First-principles data

DFT (PBE) predicts that cubic Co3O4 has a D_calc of 6.01 g/cm3, an energy relative to competing phases of -26 meV atom⁻¹ and an E_coh per atom of 4.96 eV per atom. When it is measured, the density is 6.17 g/cm³ (spinel, X-ray density) and the cohesive energy is 3162 kJ/mol (298 K). r2SCAN+rVV10 predicts that In2Te3 (space group P21) has a D_calc of 4.95 g/cm3, an energy relative to competing phases of 40 meV atom⁻¹ and an E_coh per atom of 2.94 eV per atom. In experiments on In2Te3 (F-43m), the cohesive energy is 2.72 eV per atom (heats of formation). In experiments on In2Te3 (β, F-43m), the density is 5.73 g/cm³ (300 K). r2SCAN meta-GGA gives Cr1 Cu2 O5 (space group I41/a) a D_calc of 4.64 g/cm3 and an E_coh per atom of 4.40 eV per atom. r2SCAN meta-GGA predicts that LiNbO2 (space group P-6m2) has a D_calc of 5.59 g/cm3 and an E_coh per atom of 5.98 eV per atom. r2SCAN meta-GGA gives B2 Pa1 (space group P6/mmm) (spin polarization neglected) a D_calc of 11.69 g/cm3, an E_coh per atom of 6.94 eV per atom and a D(EF) of 0.489 per eV per atom. r2SCAN meta-GGA predicts that Mn2 Se4 Zn1 (space group I-4) has a D_calc of 4.75 g/cm3, an energy relative to competing phases of 174 meV atom⁻¹, an E_coh per atom of 3.20 eV per atom and a D(EF) of 0.37 per eV per atom. r2SCAN meta-GGA gives Al2 B1 Ga1 O6 (space group Pmn21) a D_calc of 4.39 g/cm3, an energy relative to competing phases of 74 meV atom⁻¹ and an E_coh per atom of 6.09 eV per atom. DFT (PBE) predicts that Br3 Pb1 Rb1 (space group Pnma) has a D_calc of 4.65 g/cm3, an energy relative to competing phases of -15 meV atom⁻¹ and an E_coh per atom of 2.87 eV per atom. r2SCAN+U+rVV10 gives Mn2V4O13 (space group C2/m) a D_calc of 3.83 g/cm3 and an energy relative to competing phases of 44 meV atom⁻¹. DFT (PBE) gives F10 Mn3 Ni2 (space group C2/m) a D_calc of 4.22 g/cm3, an energy relative to competing phases of 76 meV atom⁻¹ and an E_coh per atom of 4.24 eV per atom. r2SCAN+D4 gives SeBr2 (space group Pnn2) a D_calc of 4.23 g/cm3 and an energy relative to competing phases of 90 meV atom⁻¹. DFT (PBE) gives CsFeRuAs2 (space group P4/nmm) a D_calc of 6.01 g/cm3, an energy relative to competing phases of 4 meV atom⁻¹, an E_coh per atom of 4.00 eV per atom and a D(EF) of 0.72 per eV per atom. r2SCAN meta-GGA gives As4 Y1 Zr1 (space group P21/m) a D_calc of 6.49 g/cm3, an energy relative to competing phases of 73 meV atom⁻¹, an E_coh per atom of 4.56 eV per atom and a D(EF) of 0.36 per eV per atom. r2SCAN meta-GGA gives As1 B4 Hf3 (space group P-6m2) a D_calc of 11.29 g/cm3, an energy relative to competing phases of 116 meV atom⁻¹, an E_coh per atom of 6.81 eV per atom and a D(EF) of 0.28 per eV per atom. DFT (PBE) predicts that RuP (space group Pnma) has a D_calc of 8.07 g/cm3, an energy relative to competing phases of -53 meV atom⁻¹, an E_coh per atom of 5.69 eV per atom and a D(EF) of 0.65 per eV per atom. When it is measured, the density is 8.194 g/cm³ (x-ray). DFT (PBE) gives H1 In1 Ni3 (space group P63/mmc) a D_calc of 8.96 g/cm3, an energy relative to competing phases of -29 meV atom⁻¹, an E_coh per atom of 3.89 eV per atom and a D(EF) of 0.39 per eV per atom. r2SCAN meta-GGA gives Lu1 Ni4 P2 (space group P42/mnm) a D_calc of 9.04 g/cm3, an E_coh per atom of 5.11 eV per atom and a D(EF) of 0.66 per eV per atom. r2SCAN meta-GGA gives 10H-SiC (space group P3m1) a D_calc of 3.22 g/cm3, an energy relative to competing phases of -300 meV atom⁻¹ and an E_coh per atom of 6.44 eV per atom. Experimentally, SiC (mixed 4H and 6H, P63mc) has a density of 3.21 g/cm³ (ceramic, sintered with 1.5 wt% C added, about 0.6 wt% O in powder). Experimentally, SiC (phase not stated) has a cohesive energy of 295 kcal/mol, or 6.4 eV per atom (four-coordinate structure). DFT (PBEsol) gives C2 Pt1 U2 (space group I4/mmm) a D_calc of 15.39 g/cm3 and a D(EF) of 1.82 per eV per atom. r2SCAN+U predicts that F3 Fe1 Mn1 O1 (space group P-1) has a D_calc of 4.62 g/cm3 and an energy relative to competing phases of 124 meV atom⁻¹. r2SCAN+U gives Al1 Gd1 O6 W1 (space group Pc) a D_calc of 7.35 g/cm3. DFT (PBE) gives Cr3 N4 V1 (space group P-6m2) a D_calc of 6.67 g/cm3, an energy relative to competing phases of 1 meV atom⁻¹, an E_coh per atom of 5.53 eV per atom and a D(EF) of 0.62 per eV per atom. r2SCAN+rVV10 predicts that Br6 Na2 Ti1 (space group R3) has a D_calc of 3.68 g/cm3 and an E_coh per atom of 3.27 eV per atom. r2SCAN meta-GGA gives Ge2 La2 Rh1 Ru1 (space group P-4m2) a D_calc of 7.87 g/cm3, an energy relative to competing phases of 14 meV atom⁻¹, an E_coh per atom of 5.42 eV per atom and a D(EF) of 0.53 per eV per atom. r2SCAN+rVV10 predicts that Pb2PO3F3 (space group Cc) has a D_calc of 7.00 g/cm3, an energy relative to competing phases of 2 meV atom⁻¹ and an E_coh per atom of 4.74 eV per atom. r2SCAN+rVV10 gives F1 K1 O4 Ru1 (space group R3) a D_calc of 3.63 g/cm3, an energy relative to competing phases of 94 meV atom⁻¹ and an E_coh per atom of 4.15 eV per atom. r2SCAN meta-GGA predicts that Be1 Os1 Si1 V5 (space group Pmm2) has a D_calc of 8.03 g/cm3, an E_coh per atom of 5.39 eV per atom and a D(EF) of 0.89 per eV per atom. r2SCAN meta-GGA predicts that Cu2 O4 V1 (space group I41/amd) has a D_calc of 5.13 g/cm3, an energy relative to competing phases of -5 meV atom⁻¹, an E_coh per atom of 5.00 eV per atom and a D(EF) of 0.24 per eV per atom. r2SCAN+U gives Cr2 Li1 O7 V1 (space group P1) a D_calc of 3.59 g/cm3. r2SCAN+rVV10 predicts that Ba4 Sb2 Se3 Th1 (space group R3m) has a D_calc of 5.68 g/cm3 and an E_coh per atom of 4.79 eV per atom. r2SCAN+rVV10 predicts that Ba1 F6 Pt1 (space group R-3) has a D_calc of 6.72 g/cm3 and an E_coh per atom of 4.42 eV per atom. r2SCAN meta-GGA gives Ba4 Cl2 S3 (space group C2/m) a D_calc of 3.55 g/cm3, an energy relative to competing phases of 73 meV atom⁻¹ and an E_coh per atom of 4.71 eV per atom.